{"formula": "Co6BSi2", "sg": "P-62m", "case": "neutral B interstitial, 27-atom cell, from the pure elements", "xc": "MACE-MPA-0 (machine-learned potential)", "formation energy [eV]": 1.4}
{"formula": "Hf2ZrVSe8", "sg": "P2/m", "case": "neutral Hf vacancy (site 1 of 2), 24-atom cell, from the pure elements", "xc": "rVV10", "formation energy [eV]": 5.6}
{"formula": "LiLaC2O6", "sg": "C2/c", "case": "neutral Li-on-La antisite, pure-element reservoirs, 40-atom supercell", "xc": "PBEsol+D3(BJ)", "remark": "doubtful: it includes the strain energy of another functional's geometry", "formation energy [eV]": 9.3}
{"formula": "Y4AsP2", "sg": "P2_1/m", "case": "neutral As-on-P antisite, pure-element reservoirs, 28-atom supercell", "xc": "DFT-PBEsol", "formation energy [eV]": 0.4}
{"formula": "TaSn4Se10 (tantalum tin selenide)", "sg": "P-3m1", "case": "neutral Sn monovacancy (site 2 of 2), pure-element reservoirs, 45-atom supercell", "xc": "rev-vdW-DF2", "remark": "doubtful: it includes the strain energy of another functional's geometry", "formation energy [eV]": 2.5}
{"formula": "Ga6P4AsSb", "sg": "P3m1", "case": "neutral P vacancy (site 4 of 4), 36-atom cell, from the pure elements", "xc": "MACE-MPA-0 (machine-learned potential)", "formation energy [eV]": 2.9}
{"formula": "TiSnPt2Se8 (titanium tin platinum selenide)", "sg": "C2/m", "case": "neutral Se monovacancy (site 4 of 4), pure-element reservoirs, 24-atom supercell", "xc": "DFT-HSE06", "remark": "doubtful: it includes the strain energy of another functional's geometry", "formation energy [eV]": 1.2}
{"formula": "MgMn2Cl6 (magnesium manganese chloride)", "sg": "C2/m", "case": "neutral Cl monovacancy (next to 2 Mg and 1 Mn), pure-element reservoirs, 36-atom supercell", "xc": "rVV10", "remark": "not the ground state", "formation energy [eV]": 3.9}